Computed values

clean (0001) surface of ruthenium, reaction HfCp(NMe2)3 → C11H22HfN3* + H* (by C-H scission; HfCp(NMe2)3 = (cyclopentadienyl)tris(dimethylamido)hafnium) at a full inhibitor layer of bis(dimethylamino)dimethylsilane (bound by SiMe2(NMe2)2 → SiC6H17N2* + ½ H2; 1.9 per nm²), surface cell area 1.57 nm² by r2SCAN+rVV10 (remark: an unconfirmed saddle; the inhibitors move aside, over an unknown barrier) -> transition-state C–H distance (reacting atoms) 1.65 Å, transition-state H–Ru distance (reacting atoms) 2.65 Å, transition-state C–Ru distance (reacting atoms) 2.40 Å